Computed values

We ran r²SCAN+rVV10 on Pnma MoO3(100) on Cmce LaOS(110) and found that its interfacial work of separation is 0.53 J m-2, its smallest cross-interface atomic separation is 2.42 angstrom and its dipole potential step across the interface is 2.81 eV.

We ran r²SCAN with hybrid band edges on amorphous Hf0.6Dy0.4O1.8 in contact with 4H-SiC (remark: a learned potential made the glass; this method failed a lab check: barrier for electrons; 4f levels left out) and found that its conduction-band offset ΔEc (barrier for electrons) is 0.59 eV.

We ran HSE06 + spin-orbit coupling on the junction between In0.1875Ga0.8125Sb and AlSb, strained to GaSb (001) and found that its conduction band offset (AlSb relative to In0.1875Ga0.8125Sb) is 0.520 eV, its valence band offset (In0.1875Ga0.8125Sb relative to AlSb) is 0.511 eV, its computed band gap Eg of In0.1875Ga0.8125Sb is 0.425 eV and its computed band gap Eg of AlSb is 1.456 eV.

When a tetragonal Y2BiO2(101)/hexagonal AlN(11-20) junction is calculated with r²SCAN+rVV10, the smallest cross-interface atomic separation is 1.76 angstrom and the dipole potential step across the interface is -1.58 eV.

When the junction between YInO3 and YGaO3, strained to SrTiO3 (001) is calculated with a dielectric-dependent hybrid + spin-orbit coupling, the valence band offset (YInO3 relative to YGaO3) is 0.426 eV, the computed band gap Eg of YInO3 is 4.898 eV and the computed band gap Eg of YGaO3 is 5.972 eV.

We ran r²SCAN with HSE06 band edges on crystalline AlNb on amorphous ZrO2, interfacial oxygen 4.5 nm⁻² (remark: a learned potential made the glass; doubtful) and found that its p-SBH is 4.063 eV.

When Al(111) on top of TiN(001) is calculated with r²SCAN+rVV10 (remark: this method failed its lab check), the interfacial work of separation is 1.28 J m-2, the work of adhesion Wad (at most 2γ_metal) is 1.28 J m-2 and the angle of contact is 76 degrees.

We ran r²SCAN+rVV10 with HSE06 band edges on F-43m GaP(100) on P42/nmc HfO2(001) and found that its valence band offset (GaP relative to HfO2) is 4.07 eV and its conduction band offset (GaP relative to HfO2) is -0.02 eV.

We ran r2SCAN meta-GGA on MoZr on amorphous Al2O3 (remark: a learned potential made the glass) and found that its work function of the separated electrode is 3.387 eV and its work per unit area to separate the interface without relaxation is 3.110 J m-2.

When hexagonal Hf(0001)/α-Al4SiC4(10-10) is calculated with r²SCAN+rVV10 with HSE06 band edges (remark: this method failed a lab check: a barrier's change between two metals on one substrate), the n-SBH is 0.76 eV and the p-SBH is 1.18 eV.

When Bi(0001) on top of Ti-terminated PbTiO3(100) is calculated with r²SCAN+rVV10, the interfacial separation is 2.89 angstrom.

We ran r2SCAN meta-GGA on Co3Ti on amorphous HfO2 (remark: a learned potential made the glass) and found that its work function of the separated electrode is 3.942 eV and its work per unit area to separate the interface without relaxation is 2.918 J m-2.

We ran r²SCAN+rVV10 with HSE06 band edges on monoclinic As2Te3(001)/orthorhombic Cu2CdGeS4(010) and found that its valence band offset (As2Te3 relative to Cu2CdGeS4) is 0.81 eV and its conduction band offset (As2Te3 relative to Cu2CdGeS4) is -0.23 eV.

When a Tl(10-10) contact to 1L-h-BN is calculated with r²SCAN+rVV10 with HSE06 band edges, the n-SBH is 2.272 eV and the p-SBH is 3.349 eV.

When ErSi on an O-terminated diamond(110) substrate is calculated with r2SCAN meta-GGA, the interfacial energy is -3.45 J m-2.

When a tetragonal Ba4Sb2O(001)/tetragonal Si3Ge(110) [diamond structure (100)] junction is calculated with r²SCAN+rVV10, the smallest cross-interface atomic separation is 2.57 angstrom and the dipole potential step across the interface is -2.05 eV.

When NbNi3 on a Ge(111) substrate is calculated with r²SCAN with HSE06 band edges (remark: this method failed its lab check), the n-SBH is 0.51 eV and the p-SBH is 0.14 eV.

When an epitaxial HfO2/Si(001) junction, with 2 added O atoms is calculated with r²SCAN+rVV10 (remark: an idealized interface; not checked against measurements), the inverse interfacial capacitance density at fixed ionic positions is 6.4 m²/F and the clamped-ion EOT penalty is 2.2 angstrom.

We ran r2SCAN meta-GGA on interfacial Bi occupying an Ge-or-Si site in the NiSi0.5Ge0.5(10-1)/Si0.5Ge0.5(111) contact (1.88×10¹⁴ per cm²) (remark: an idealized interface; this method failed its lab check) and found that its dopant energy on the Ge sublattice deep inside Si0.5Ge0.5, relative to the primary interface site is 1.03 eV, its dopant energy on the Si sublattice deep inside Si0.5Ge0.5, relative to the primary interface site is 1.08 eV, its energy at the Si site in the sixth atomic layer of Si0.5Ge0.5 relative to the main interface site is 1.02 eV, its E_rel (replacing Ge, Si0.5Ge0.5 atomic layer 3, ref. main interface site) is 0.70 eV, its energy difference ΔE for Ge-site substitution in the first Si0.5Ge0.5 atomic layer, measured from the main interface site is 0.18 eV and its energy difference ΔE for Si-site substitution in the first NiSi0.5Ge0.5 atomic layer, measured from the main interface site is 0.02 eV.

We ran r²SCAN+rVV10 on a tetragonal LaOF(001)/cubic Fe(100) junction (remark: this method missed its lab check) and found that its ion-clamped dielectric constant of the film perpendicular to its plane is 3.15.

We ran r²SCAN+rVV10 on a cubic GaAs(110)/rhombohedral CaPtF6(01-12) junction and found that its interfacial work of separation is 0.46 J m-2, its smallest cross-interface atomic separation is 2.07 angstrom and its dipole potential step across the interface is 0.02 eV.

When Rh(001) on top of TeO2(100) is calculated with r²SCAN+rVV10, the interfacial separation is 1.71 angstrom.

When Zr2Co on a Ge(001) substrate is calculated with r²SCAN with HSE06 band edges (remark: this method failed its lab check), the n-SBH is 0.43 eV and the p-SBH is 0.22 eV.

We ran r²SCAN+rVV10 with HSE06 band edges on Fm-3m NbN(100) on F-43m GaN(100) (remark: this method failed a lab check: a barrier's change between two metals on one substrate) and found that its n-SBH is 1.30 eV and its p-SBH is 1.71 eV.